Simulation summary

At the RPBE on r2SCAN+rVV10 geometries level, a short-circuited HfN(111)/Hf0.5Zr0.5O2(001)/HfN(111) capacitor with a polar Pca2_1 film and Hf-terminated electrodes (8 cation planes thick, ordered alloy, rock-salt HfN strained to fit the film, abrupt single-domain model, polarization counted from cubic fluorite, polarized from bottom to top, with one O moved from the film's outermost layer into the electrode at the top interface, one per 79 Å², neutral cell) (remark: the same calculation in r2SCAN+rVV10 missed its lab check; the electrode is strained by up to 5.3%; the film became distorted at an interface) shows an energy to move that O into the electrode of 6.41 eV. According to RPBE on r2SCAN+rVV10 geometries, the short-circuited CoSi2/o-ZrO2/CoSi2 heterostructure (polar Pca2_1 phase, Co-terminated electrodes, all layers (001)-oriented) (8 cation planes thick, fluorite-type CoSi2 strained to fit the film, abrupt single-domain model, polarization counted from cubic fluorite, polarized from bottom to top, with one O moved from the film's outermost layer into the electrode at the top interface, one per 53 Å², neutral cell) (remark: the same calculation in r2SCAN+rVV10 missed its lab check) has an energy to move that O into the electrode of 3.11 eV. According to LDA on r2SCAN+rVV10 geometries, a shorted capacitor of polar (Pca21) HfO2 (001) between Rh(110) electrodes (8 cation planes thick, fcc Rh strained to fit the film, abrupt single-domain model, polarization counted from cubic fluorite, polarized from bottom to top, with one O moved from the film's outermost layer into the electrode at the top interface, one per 79 Å², neutral cell) (remark: the same calculation in r2SCAN+rVV10 missed its lab check; includes a slide or shear of the stack) has an energy to move that O into the electrode of 3.68 eV.